First-principles data

When a Mo2CoNi(110) slab in Pmmm (8.6 Å thick layer) is calculated with GGA-PBEsol (remark: doubtful: it includes the strain energy of another functional's geometry), the E_surf is 2.80 J m-2.
Experimentally, Cu (Fm-3m) has a mean surface energy of 1.67 J/m² (near melting point). We ran PBEsol+D3(BJ) on a hcp Cu(10-11) slab (3.9 Å thick layer) (remark: doubtful: it includes the strain energy of another functional's geometry) and found that its E_surf is 2.46 J m-2.
When a vacancy-ordered double perovskite Cs2SnCl6(111) slab (12.4 Å thick layer) is calculated with r²SCAN, the E_surf is 0.08 J m-2.
We ran WC on the (110) surface of B2 CoAl in Pm-3m (7.9 Å film) (remark: doubtful: it includes the strain energy of another functional's geometry) and found that its E_surf is 2.38 J m-2.
When a PdAuSn8(010) slab in C222 (5.9 Å thick layer) is calculated with r²SCAN (remark: doubtful: it includes the strain energy of another functional's geometry), the E_surf is 0.28 J m-2.
We ran GGA-PBEsol on a ReSTe(001) slab in F-43m (5.0 Å thick layer) and found that its E_surf is 0.67 J m-2.
We ran PET-MAD-S 1.6 (machine-learned potential) on a zinc-blende AlAs(110) slab (10.1 Å thick layer) and found that its E_surf is 0.85 J m-2.
When the (001) surface of C54 TiSi2 in Fddd (10.7 Å film) is calculated with GGA-PBE, the E_surf is 1.90 J m-2.
When the (100) surface of matlockite (PbFCl) in P4/nmm (6.1 Å film) is calculated with GGA-PBE, the E_surf is 0.34 J m-2.
Measurements on Pb (fcc, Fm-3m) find a mean surface energy of 0.6 J/m². We ran LDA (VWN) on a hcp Pb(0001) slab (17.5 Å thick layer) (remark: doubtful: it includes the strain energy of another functional's geometry) and found that its E_surf is 0.40 J m-2.
We ran r²SCAN on a LuThAl6(11-20) slab in P-6m2 (15.7 Å thick layer) and found that its E_surf is 1.39 J m-2.
Experiment gives Sn (I41/amd) a mean surface energy of 0.685 J/m² (in Sn vapour, wire stretching). We ran GGA-PBE on the (110) surface of β-Sn in I41/amd (12.4 Å film) (remark: doubtful: it includes the strain energy of another functional's geometry) and found that its E_surf is 0.46 J m-2.
When a TaW2(10-10) slab in P-3m1 (7.9 Å thick layer) is calculated with revPBE (remark: doubtful: it includes the strain energy of another functional's geometry), the E_surf is 3.34 J m-2.
We ran GGA-PBE on a NbVC(11-20) slab in P3m1 (4.5 Å thick layer) and found that its E_surf is 3.01 J m-2.
Experimentally, In (I4/mmm) has a mean surface energy of 0.674 J/m² (high temperature, near melting point). We ran GGA-PBEsol on an In(0001) slab in R-3m (14.2 Å thick layer) (remark: doubtful: it includes the strain energy of another functional's geometry) and found that its E_surf is 0.42 J m-2.
We ran GGA-PBE on a W6C5(010) slab in C2/m (4.6 Å thick layer) (remark: doubtful: it includes the strain energy of another functional's geometry) and found that its E_surf is 2.82 J m-2.
When a WPt3(100) slab in I4/mmm (5.9 Å thick layer) is calculated with GGA-PBE, the E_surf is 2.40 J m-2.
We ran MACE-MPA-0 (machine-learned potential) on a CuAl6(100) slab in C2/m (11.2 Å thick layer) and found that its E_surf is 0.80 J m-2.
We ran Stillinger-Weber (force field) on a Cd2HgS2Se(010) slab in Cm (8.3 Å thick layer) and found that its E_surf is 0.78 J m-2.
We ran r²SCAN on a B-Ta2O5(001) slab in C2/c (13.4 Å thick layer) and found that its E_surf is 1.78 J m-2.
We ran PET-OMat-S (machine-learned potential) on a LiFeAs(100) slab in P4/nmm (3.8 Å thick layer) and found that its E_surf is 0.99 J m-2.
We ran GGA-PBEsol on a ScTaC2(11-20) slab in R-3m (6.4 Å thick layer) (remark: doubtful: it includes the strain energy of another functional's geometry) and found that its E_surf is 3.35 J m-2.
We ran r²SCAN on an ordered Cd0.5Zn0.5Se0.5Te0.5(11-20) slab in R3m (6.5 Å thick layer) and found that its E_surf is 0.36 J m-2.
We ran GGA-PBE on an ordered In0.8Ga0.2As(010) slab in Imm2 (10.8 Å thick layer) and found that its E_surf is 0.46 J m-2.
We ran GGA-PBEsol on a VNbO4(100) slab in I-4m2 (7.7 Å thick layer) and found that its E_surf is 0.77 J m-2.
We ran GGA-PBEsol on a SrPd2BiP(110) slab in I4mm (6.6 Å thick layer) and found that its E_surf is 0.73 J m-2.
We ran GGA-PBEsol on a FeCo2(0001) slab in P-3m1 (18.5 Å thick layer) (remark: doubtful: it includes the strain energy of another functional's geometry) and found that its E_surf is 2.59 J m-2.
When a L12 PtCu3(111) slab (4.3 Å thick layer) is calculated with GGA-PBE, the E_surf is 1.43 J m-2.
We ran PET-OMat-S (machine-learned potential) on a hcp Os(10-10) slab (14.2 Å thick layer) and found that its E_surf is 3.26 J m-2.
We ran rigid-ion Morse (force field) on an alpha-PbO2-type SnO2(100) slab in Pbcn (9.5 Å thick layer) and found that its E_surf is 2.64 J m-2.
We ran DFT-LDA on an ordered PbTe0.5Se0.5(110) slab in Pmc2_1 (16.1 Å thick layer) (remark: doubtful: it includes the strain energy of another functional's geometry) and found that its E_surf is 0.21 J m-2.
When a CdAs(010) slab in Pbca (3.9 Å thick layer) is calculated with GGA-PBEsol, the E_surf is 0.45 J m-2.